DFT results

When Mg-substituted m-phase Hf0.5Zr0.5O2 (P21/c) with a Mg cation fraction of 6.25% and a compensating O-vacancy fraction of 3.12% (-2% biaxial strain relative to the polar phase's (111) plane, lowest-energy orientation for this phase, one Hf15Zr15Mg2O62 SQS cell) is calculated with r²SCAN+rVV10 (remark: the monoclinic phase is strongly distorted), the mean Bader charge on Mg atoms is 1.77 e, the mean Bader charge on Hf atoms is 2.72 e, the mean Bader charge on Zr atoms is 2.68 e and the mean Bader charge on O atoms is -1.36 e.
We ran r²SCAN+rVV10 on vacancy-compensated Mg-doped Pca2₁ HfO2, Mg on 6.25% of cation sites and vacancies on 3.12% of O sites (+2% biaxial strain relative to the polar phase's (111) plane, lowest-energy orientation for this phase, one Hf30Mg2O62 SQS cell) and found that its mean Bader charge on Mg atoms is 1.76 e, its mean Bader charge on Hf atoms is 2.73 e and its mean Bader charge on O atoms is -1.38 e.
We ran r²SCAN+rVV10 on vacancy-compensated Mg-doped Pca2₁ ZrO2, Mg on 6.25% of cation sites and vacancies on 3.12% of O sites (0% biaxial strain relative to the polar phase's (111) plane, lowest-energy orientation for this phase, one Zr30Mg2O62 SQS cell) and found that its mean Bader charge on Mg atoms is 1.77 e, its mean Bader charge on Zr atoms is 2.68 e and its mean Bader charge on O atoms is -1.35 e.